DFT results

HSE06 on r²SCAN+rVV10 geometries predicts that polar orthorhombic Hf0.5Zr0.5O2 (space group 29) with cation-site B at 12.5% and compensating O vacancies on 3.12% of the O sublattice (σ = 0, Hf14Zr14B4O62 SQS (one configuration), homogeneous P reversal through P4_2/nmc) (remark: the tetragonal structure is no minimum here, so the path may pass by others) has a calculated band gap (at the transition state) of 5.52 eV.